DFT results

Q: What does HSE06 hybrid DFT give for an Al vacancy near the interface of Al0.25Ga0.75N strained in-plane to the GaN(0001) lattice (1.6 Å into the Al0.25Ga0.75N from interface 1, the Ga face, (0001), of GaN against Al0.25Ga0.75N, at a site bonded to 4 N) (remark: one site in one model; this method missed its lab check)?
A: The isotropic HFCC (14N) of the atom with the largest spin population, charge state 0 is 12.7 MHz.

Task: estimate the HSE06 hybrid DFT result for N on O's site near the interface of amorphous Al2O3 on amorphous In3GaZn2O8 (0.1 Å into the amorphous In3GaZn2O8 from interface 1, at a site bonded to 1 Al + 1 Ga + 1 In) (remark: one site in one model; its depth differs with its charge; this method missed its lab check).
Answer: isotropic HFCC (14N) of the atom with the largest spin population, charge state +3 26.8 MHz

Task: estimate the HSE06 hybrid DFT result for a Ga vacancy near the interface of pseudomorphic Al0.5Ga0.5N on GaN(0001) (1.0 Å into the Al0.5Ga0.5N from interface 2, the N face, (000-1), of GaN against Al0.5Ga0.5N, at a site bonded to 4 N) (remark: one site in one model; this method missed its lab check).
Answer: isotropic HFCC (14N) of the atom with the largest spin population, charge state -2 31.9 MHz

Task: estimate the HSE06 hybrid DFT result for a near-interface V_O–N defect in the m-HfO2(001)/a-SiO2 stack (0.7 Å into the monoclinic HfO2 from interface 1) (remark: one site in one model; this method missed its lab check).
Answer: isotropic HFCC (14N) of the atom with the largest spin population, charge state +2 32.0 MHz

Task: estimate the HSE06 hybrid DFT result for N replacing O near the interface between an Al2O3 overlayer and GaN(0001) (1.1 Å into the amorphous Al2O3 from interface 1, the Ga face, (0001), of GaN against Al2O3, at a site bonded to 2 Al + 1 Ga) (remark: one site in one model; this method missed its lab check).
Answer: isotropic HFCC (14N) of the atom with the largest spin population, charge state +4 20.1 MHz

Task: estimate the HSE06 hybrid DFT result for a NH-decorated O vacancy near the interface of amorphous Al2O3 on a β-Ga2O3(-201) substrate (1.1 Å into the amorphous Al2O3 from interface 1) (remark: one site in one model; the passivant doesn't stay bonded at the defect; its depth differs with its charge; this method missed its lab check).
Answer: isotropic HFCC (14N) of the atom with the largest spin population, charge state +5 42.7 MHz

Q: What does HSE06 hybrid DFT give for a Ga vacancy near the SiO2/GaN(1-100) interface (3.4 Å into the GaN from interface 2, at a site bonded to 4 N) (remark: one site in one model; the defect moves or rebonds away from this site; this method missed its lab check)?
A: The isotropic HFCC (14N) of the atom with the largest spin population, charge state +2 is 80.6 MHz.

Task: estimate the HSE06 hybrid DFT result for N on O's site with added F near the interface of amorphous HfO2 on amorphous In2O3 (0.6 Å into the amorphous In2O3 from interface 1) (remark: one site in one model; this method missed its lab check).
Answer: isotropic HFCC (14N) of the atom with the largest spin population, charge state +2 18.4 MHz

Task: estimate the HSE06 hybrid DFT result for a nitrogen dangling bond with two Ga neighbours and one Al neighbour plus an added F atom, near the interface of Si3N4 grown on the polar faces of Al0.25Ga0.75N (1.1 Å into the Al0.25Ga0.75N from interface 2, the N face, (000-1), of Al0.25Ga0.75N against Si3N4) (remark: one site in one model; this method missed its lab check).
Answer: isotropic HFCC (14N) of the atom with the largest spin population, charge state +1 20.1 MHz